Calculated properties

Hf at the coincidence interface of Cu(111) with Ti-terminated TiN(111), substituting for Cu 1.1 Å from the interface plane, one solute atom per 0.66 nm², matched at 4:3 surface cells, rotated by 30°, TiN strained by -2.4% and -2.4% / r2SCAN (remark: not checked against measurements; an idealized interface, with no sites tried inside the TiN) / segregation energy from a substitutional site in bulk Cu (negative if bound): 0.28 eV
Si at the Σ13 (510)[001] symmetric tilt grain boundary in fcc Cu, one impurity atom per 0.98 nm² / PBEsol (remark: the same calculation in r2SCAN missed its lab check) / segregation energy from a substitutional site in bulk Cu (negative if bound) (most stable site): -0.33 eV